First-principles data

DFT (r2SCAN) gives tetragonal ZnSi2P2 in I41/amd, tetragonal a heat of formation of -0.26 eV/atom.
r2SCAN+rVV10 gives cubic Er2MgSe4 in Fd-3m, cubic a heat of formation of -1.98 eV/atom.
r2SCAN+rVV10 gives orthorhombic RbGe2Br3Cl2 in Ama2, orthorhombic a heat of formation of -1.07 eV/atom.
r2SCANh gives K4HgO2F2 in I4/mmm a heat of formation of -1.95 eV/atom.
r2SCAN+rVV10 predicts that orthorhombic Cs2Hg3Te4 in Pnma, orthorhombic has a heat of formation of -0.58 eV/atom.
DFT (PBE) predicts that monoclinic Rb2ZnSiO4 in Pc, monoclinic has a heat of formation of -2.06 eV/atom.
r2SCAN+rVV10 predicts that monoclinic TlYZrS6 in C2/m, monoclinic has a heat of formation of -1.41 eV/atom.
r2SCAN+rVV10 predicts that Ta2CSb2 in P-3m1 (no spin) has a heat of formation of -0.35 eV/atom.